hybrid DFT (HSE06) gives the Rb$_{2}$Pd$_{3}$S$_{4}$(010) surface (No. 70) (film thickness 5.4 Å) (remark: doubtful: it includes the strain energy of another functional's geometry) a γ$_{surf}$ of 0.74 J m-2.
DFT (r2SCAN) gives the (001) surface of Ni4AgS8 (F-43m) (9.6 Å film) a γ$_{surf}$ of 0.33 J m-2.